Calculated properties

r²SCAN run on SrCu3O4 (#65), neutral Cu interstitial, 32-atom cell finished: max. displacement of host atoms = 0.397 Å
LDA run on Mg3CdSn2O8 (#12), neutral Mg vacancy (4-fold site), 28-atom cell (remark: doubtful: the moment doesn't fit the electron count, so bands are partly filled on this k-mesh) finished: total spin magnetic moment of the cell = 1.057 μB, maximum local spin moment = 0.304 μB
LAK run on chalcopyrite LiAlTe2(110) slab, 20.2 Å film finished: ionization potential = 5.91 eV
PBEsol run on Y2Sb, (001) thin film, about 8 Å thick finished: unit cell dimension a = 4.414 Å, mean nearest-neighbour distance = 3.134 Å, out-of-plane distance between the outermost atoms = 5.507 Å
PBEsol run on SnSi3C(010) slab (#44), 5.6 Å film finished: density of electronic states g(E) within roughly 0.2 eV on either side of the Fermi level = 0.292 states/eV per atom
r²SCAN run on RhPd3As8 (R-3) finished: formation energy per atom = -0.39 eV/atom
PET-OMAD-S (machine-learned potential) run on BaCaLa (#129), neutral La vacancy, 24-atom cell, from the pure elements (remark: doubtful: it relaxed to a cell whose proportions differ from the given one's by over 8%) finished: ΔEf = 0.78 eV
r²SCAN run on V4Mo, (0001) film, about 9 Å thick ({111} on the underlying cubic axes), with Nb for the outermost V finished: work function Φ = 3.11 eV
HSE06 run on Hg3ZnSe2Te2 (Pm), I substituting for Te (next to 4 Hg), 1 in 8 (remark: doubtful: it includes the strain energy of another functional's geometry) finished: energy of substitution = -0.10 eV
r²SCAN run on MgPd2Ga (#225), neutral Ga-on-Mg antisite, 32-atom cell, from the pure elements finished: ΔEf = 0.44 eV
PBEsol run on Y3BiTe2 (#12) finished: B0 = 65 GPa
PBEsol run on KTl2Br3(010) slab (#71), 6.5 Å film finished: γ_surf = 0.09 J m⁻²
r²SCAN run on VMo2CrN4 (#187), W dopant on a Mo site, 1 in 8 finished: unit cell dimension a = 2.767 Å, c-axis lattice parameter = 10.97 Å, average distance from the dopant site to its 6 nearest neighbors = 2.169 Å, atomic volume change ΔΩ/Ω0 = 0.121 %
r²SCAN run on M-fergusonite LuNbO4(010) slab, 5.4 Å film finished: γ_surf = 1.33 J m⁻²
rVV10 run on SnMoSe4 (#8), neutral Sn vacancy, 36-atom cell finished: density of electronic states g(E) within roughly 0.4 eV on either side of the Fermi level = 0.566 states/eV per atom
WC run on Cs2O8IBr (I-4m2) finished: calculated bandgap energy = 3.10 eV
Stillinger-Weber (force field) run on Cd5HgS3Te2Se (#8) finished: GH = 27.76 GPa, isotropic Young's modulus in the Voigt–Reuss–Hill (VRH) scheme = 70.81 GPa, highest Gamma-point phonon wavenumber of the calculated cell = 359.0 1/cm, formation energy referenced to the Cm phases of Cd5HgS3Te3 and Cd5HgS3Se3 = -4.947 meV atom⁻¹, Poisson's ratio (Hill) = 0.276, aggregate compressional wave velocity VP = 3.905 km s⁻¹
N12 run on BaSr3O3 (R3m) finished: aggregate compressional wave velocity VP = 3.868 km s⁻¹, S-wave velocity of the polycrystalline material = 1.833 km s⁻¹, θD^el = 204.3 K
optPBE-vdW run on Ba3HfFe2O9 (#164) (remark: doubtful: the moment doesn't fit the electron count, so bands are partly filled on this k-mesh) finished: maximum local spin moment = 2.991 μB
PBEsol run on ordered InP0.8Sb0.2 (#119), S dopant on a P site (site 2 of 2), 25% S finished: calculated HOMO-LUMO gap = 0.000 eV
r²SCAN run on ordered Sc0.5In0.5N (#156), Pb dopant on a Sc site (site 1 of 3), 1 in 9 finished: unit cell dimension a = 3.576 Å, c-axis lattice parameter = 16.53 Å, average distance from the dopant site to its 4 nearest neighbors = 2.322 Å, atomic volume change ΔΩ/Ω0 = 2.691 %
rMS-RPBEl run on B2 FeSi finished: density of electronic states g(E) within roughly 0.2 eV on either side of the Fermi level = 0.254 states/eV per atom, average band velocity magnitude at EF = 1.980 10⁵ m/s
r²SCAN run on LaAg2Si2 (#139), Ga dopant on a Si site, 1 in 10 finished: density of electronic states g(E) within roughly 0.4 eV on either side of the Fermi level = 0.275 states/eV per atom
PBEsol+DMFT run on Zr6Fe7(10-11) slab (#166), 4.2 Å film finished: maximum dynamically screened moment of a d shell in the paramagnetic state = 1.864 μB, largest instantaneous d-shell magnetic moment = 2.381 μB